1. SrLaAg10 [Pmmm], neutral Ag vacancy (site 2 of 5), 24-atom cell, from the pure elements: HSE06 (remark: doubtful: it includes the strain energy of another functional's geometry) defect formation energy 0.72 eV
2. Mg<sub>2</sub>Cd<sub>4</sub>ZnSe<sub>7</sub> [#160]: r2SCAN lattice constant a 4.247 Å, c-axis length 73.11 Å